{"compound": "SbTe", "space_group": "Fm-3m", "method": "r2SCAN+rVV10", "bulk elastic modulus [GPa]": 58}